According to HSE06, a vacancy on the Al sublattice neighboring H in an interstitial position in theta-Al$_2$O$_3$ (charge 0, spin 1, on the Al site with 4 O at a mean 1.77 Å, about C1 symmetry, nucleus: Al with 6 O at 1.81 to 1.97 Å, part of the defect, 3.53 Å from the atom with the most spin) has an e²qQ/h of ²⁷Al of 5.67 MHz, a η of 0.61, a Voronoi spin population of the atom of -0.009 electrons, a site-projected net spin of s character (PAW sphere) of -0.003 electrons, a p-projected spin magnetization within the atom's PAW sphere of -0.004 electrons and a d-projected spin magnetization within the atom's PAW sphere of -0.002 electrons. According to DD-PBE0 on HSE06 geometries, a Hf-on-Al substitution neighboring a Si-on-Al substitution in Al1 N1 (charge +1, spin 1/2, about C1 symmetry, nucleus: Al with 4 N at 1.86 to 1.94 Å, 2.94 Å from the atom with the most spin) (remark: sensitive to the k-mesh) has an e²qQ/h of ²⁷Al of 6.05 MHz and a Voronoi spin population of the atom of 0.058 electrons.